DFT results

With r2SCAN, we obtain for an O atom (neighbours Ga at 1.86 Å (which has 4 O), Ga at 1.96 Å (4 O), Zn at 2.06 Å (5 O), Ga at 2.13 Å (6 O); 2.61 Å from the defect) at an O vacancy holding one H (charge +1; as H on metal; the missing O was bonded to 3 Ga; nearest metals Ga at 1.8 Å, Ga at 2.1 Å, Ga at 2.9 Å, Ga at 3.1 Å and Ga at 3.7 Å) in amorphous gallium-zinc oxide (5:1 Ga:Zn) (remark: such values missed their lab check; a learned potential made the glass; includes a lasting rearrangement of the glass) a ¹⁷O quadrupole coupling C_Q (eQV_zz/h) of 2.93 MHz and an electric field gradient asymmetry parameter of 0.52.
With r2SCAN with semicore states, we obtain for an O atom (bonded to 3 In at 2.07 to 2.11 Å) (the lower in coupling of 2 such) in amorphous In₂O₃ (non-defective cell, melt-quench realization 7) (remark: such values missed their lab check; a learned potential made the glass) a ¹⁷O quadrupole coupling C_Q (eQV_zz/h) of 4.75 MHz.
Calculations on an O atom (bonded to 1 Ga and 3 Zn; 3.05 Å from the defect) at interstitial H (charge +1; as a hydroxyl; nearest metals Ga at 2.3 Å, Zn at 2.6 Å, Zn at 2.6 Å, Ga at 3.0 Å and Zn at 3.3 Å) in amorphous gallium-zinc oxide (2:1 Ga:Zn) with r2SCAN (remark: such values missed their lab check; a learned potential made the glass) yield a ¹⁷O quadrupole coupling C_Q (eQV_zz/h) of -1.18 MHz and an electric field gradient asymmetry parameter of 0.89.
With HSE06 on r2SCAN geometries, we obtain for an O atom (bonded to 3 In and 1 Zn; 3.53 Å from the defect) at interstitial H (charge +1; as a hydroxyl; nearest metals In at 2.5 Å, Ga at 2.6 Å, Zn at 2.6 Å, In at 2.6 Å and In at 2.7 Å) in amorphous phase of In-Ga-Zn-O with 3:1:1 cation stoichiometry (remark: such values missed their lab check; a learned potential made the glass) a ¹⁷O quadrupole coupling C_Q (eQV_zz/h) of -1.54 MHz.